We ran DFT (PBEsol) on a (100)-oriented Pt$_{4}$Co$_{3}$W$_{2}$ surface in C2/m (12.1 Å slab) and found that its D(E) averaged from about 0.2 eV below to about 0.2 eV above E$_{F}$ is 0.967 states/eV per atom, its spin polarisation of the electronic states near the Fermi level is -34.46 % and its highest spin moment of any atom is 1.746 Bohr magnetons.
When InAgAu in P3m1 is calculated with DFT (r2SCAN) (remark: doubtful), the D(E) averaged from about 0.4 eV below to about 0.4 eV above E$_{F}$ is 0.274 states/eV per atom.
We ran DFT (PBEsol) on a neutral Sn vacancy in YAlSn2 in P4/mmm (32-atom cell) and found that its D(E) averaged from about 0.4 eV below to about 0.4 eV above E$_{F}$ is 0.475 states/eV per atom.
When Zn$_{2}$RhHf in Cmm2 is calculated with r2SCAN+SOC, the D(E) averaged from about 0.4 eV below to about 0.4 eV above E$_{F}$ is 0.534 states/eV per atom.
When a (110)-oriented Zn$_{2}$SeTe surface in I$\bar{4}$2d (10.4 Å slab) is calculated with DFT (r2SCAN), the E$_{vac}$ − E$_{VBM}$ is 5.67 eV.
When a neutral silver vacancy (V$_{Ag}$) (site 3 of 3) in Sn$_{3}$ZnAg$_{4}$Sr$_{2}$ in P$\bar{4}$m2 (30-atom supercell, elemental reference states) is calculated with DFT (PBEsol), the defect formation enthalpy ΔH$_{f}$ is 0.43 eV.
When substitutional silicon on the aluminum site (Si$_{Al}$) (next to 3 As and 1 P) in Al$_{3}$In$_{3}$PAs$_{5}$ in Pm (substitution level 1/6) is calculated with DFT (r2SCAN), the substitution energy is 2.09 eV.
We ran BLYP on a film with its surfaces parallel to the (10$\bar{1}$0) planes of Fe$_{2}$Ge (slab thickness of about 11 Å) and found that its work function is 4.34 eV.
When a neutral In vacancy (6-fold site) in CdZnIn4O8 in R3m (28-atom cell, from the pure elements) is calculated with hybrid DFT (HSE06) (remark: doubtful: it includes the strain energy of another functional's geometry), the defect formation enthalpy ΔH$_{f}$ is 9.11 eV.
When Ni$_{2}$PtCo$_{3}$Fe$_{4}$ in Amm2 is calculated with hybrid DFT (HSE06), the D(E) averaged from about 0.2 eV below to about 0.2 eV above E$_{F}$ is 0.330 states/eV per atom, the spin polarisation of the electronic states near the Fermi level is -36.36 % and the highest spin moment of any atom is 3.314 Bohr magnetons.
We ran vdW-DF-C09 on a (001)-oriented Y$_{2}$LaMg$_{2}$ surface in Cmcm (11.0 Å slab) (remark: doubtful: it includes the strain energy of another functional's geometry) and found that its surface formation energy is 1.13 J/m2.
When the (100) surface of ZrTiSn in I4/mmm (7.9 Å film) is calculated with GAM (remark: doubtful: it includes the strain energy of another functional's geometry), the surface formation energy is 1.90 J/m2.
When the (10-10) surface of CdCN2 in R-3m (6.1 Å film) is calculated with DFT (r2SCAN), the surface formation energy is 0.78 J/m2.
We ran r2SCAN+D3(BJ)+SOC on HgCd$_{4}$S$_{4}$Te in Imm2 (remark: doubtful: it includes the strain energy of another functional's geometry) and found that its formation energy per atom is -0.65 eV/atom.
When a neutral tellurium vacancy (V$_{Te}$) in Cu$_{3}$MoTe$_{4}$ in P$\bar{4}$3m (32-atom supercell, elemental reference states) is calculated with DFT (r2SCAN), the defect formation enthalpy ΔH$_{f}$ is 2.99 eV.
We ran r2SCAN+rVV10 on Al$_{2}$Nb$_{2}$Hf in P4/mbm and found that its D(E) averaged from about 0.4 eV below to about 0.4 eV above E$_{F}$ is 0.621 states/eV per atom.
When a (10$\bar{1}$1)-oriented Sn$_{4}$Ti$_{7}$ surface in R$\bar{3}$m (14.3 Å slab) is calculated with DFT (r2SCAN), the work function is 3.77 eV.
When substitutional cobalt on the palladium site (Co$_{Pd}$) in Pd$_{2}$Ta in Immm (substitution level 1/18) is calculated with PET-OMat-S (machine-learned potential), the substitution energy is 0.83 eV.
When AgF in P6$_{3}$/mmc is calculated with DFT (r2SCAN), the a-axis lattice constant is 3.154 angstrom and the c-axis lattice parameter is 6.577 angstrom.
We ran hybrid DFT (HSE06) on a (110)-oriented Cu$_{4}$MnSc$_{5}$ surface in P4/mmm (9.0 Å slab) and found that its work function is 3.65 eV.
When a neutral carbon vacancy (V$_{C}$) in SnSi$_{6}$C in P1 (32-atom host supercell) is calculated with DFT (r2SCAN), the mean radial displacement of the defect's first coordination shell (positive outward) is -0.172 angstrom and the largest host-atom relaxation distance is 1.397 angstrom.
We ran hybrid DFT (HSE06) on Be6Hg2MgZn3Te12 in Cm and found that its calculated electronic band gap is 1.57 eV.
When Ge substituting for Nb in 2H-NbS2 in P63/mmc (1 in 8) is calculated with mBEEF (remark: doubtful: it includes the strain energy of another functional's geometry), the substitution energy is 4.30 eV.
When a sheet of CaSn2S5 in Pmmn (1 layer) is calculated with optB88-vdW, the electron band mass is 0.32 mₑ.
We ran PET-OMat-S+D3(BJ) (machine-learned potential) on substitutional arsenic on the selenium site (As$_{Se}$) in CdAg$_{2}$SiS$_{2}$Se$_{2}$ in C2 (substitution level 1/8) and found that its substitution energy is 1.35 eV.
We ran rev-vdW-DF2 on Ba4Se2IBr in P2/m and found that its D(E) averaged from about 0.4 eV below to about 0.4 eV above E$_{F}$ is 0.490 states/eV per atom.
When neutral antisite titanium on the vanadium sublattice (Ti$_{V}$) (site 4 of 4) in V$_{8}$Ti$_{2}$GeSi$_{5}$ in P1 (32-atom supercell, elemental reference states) is calculated with PET-OMat-S (machine-learned potential), the defect formation enthalpy ΔH$_{f}$ is -0.30 eV.
We ran EV93 on substitutional bismuth on the selenium site (Bi$_{Se}$) in SnAg$_{2}$BeSe$_{4}$ in I$\bar{4}$ (substitution level 1/16) and found that its net magnetic moment of the simulation cell (spin only) is 1 Bohr magnetons and its highest spin moment of any atom is 0.311 Bohr magnetons.
We ran DFT (r2SCAN) on a (100)-oriented ZnNaAsO$_{4}$ surface in I$\bar{4}$ (12.8 Å slab) and found that its calculated electronic band gap is 3.18 eV.
When VS$_{2}$H in R3m is calculated with r2SCAN+D3(BJ), the calculated electronic band gap is 0.99 eV.
We ran hybrid DFT (HSE06) on the (010) surface of BeZnSe2 in Pmc21 (19.8 Å film) and found that its calculated electronic band gap is 3.39 eV.
When a (100)-oriented Bi$_{3}$Pt$_{2}$Mg$_{8}$ surface in Cmmm (13.4 Å slab) is calculated with DFT (PBEsol), the work function is 3.82 eV.